PBE0 predicts that cubic InLiPdZr in F$\bar{4}$3m, no. 216 has a calculated minimum direct band gap of 2.061 eV.

HSE06 predicts that rhombohedral BCa$_2$HN$_2$ in R$\bar{3}$m, no. 166 has a calculated minimum direct band gap of 4.230 eV.

DD-r2SCANH predicts that triclinic Cd$_6$S$_3$Se$_2$Te in P1, no. 1 has a calculated minimum direct band gap of 1.868 eV.

HSE06 gives tetragonal Bi$_2$O$_2$Se in I4/mmm, no. 139 (pressurized to 5 GPa) a calculated minimum direct band gap of 2.267 eV.

HSE06 gives Li2ClBr in P-4m2 a calculated minimum direct band gap of 6.316 eV.

evGW0@PBEsol predicts that orthorhombic SSe$_2$Sr$_3$ in Immm, no. 71 has a calculated minimum direct band gap of 4.166 eV.

r2SCAN+D3(BJ) predicts that triclinic BrCl$_3$I$_8$ in P1, no. 1 ((100) plane strained biaxially by -2.25%, remaining dimensions unchanged) has a calculated minimum direct band gap of 1.664 eV.

revM06 predicts that monoclinic GeRb$_2$SeTe in P2$_1$/m, no. 11 has a calculated minimum direct band gap of 2.968 eV.

HSE06 predicts that TlHF2 in R-3m (+1% uniaxial strain along [0001], other dimensions held) has a calculated minimum direct band gap of 5.664 eV.

GLLB-SC gives trigonal Cd$_2$MgS$_3$ in P3m1, no. 156 a calculated minimum direct band gap of 3.113 eV.

DD-r2SCANH gives orthorhombic Al$_3$GaP$_3$Sb in Pmm2, no. 25 a calculated minimum direct band gap of 1.699 eV.

revPBE0 gives monoclinic Mg$_3$S$_2$Se$_4$Zn$_3$ in Cm, no. 8 a calculated minimum direct band gap of 3.781 eV.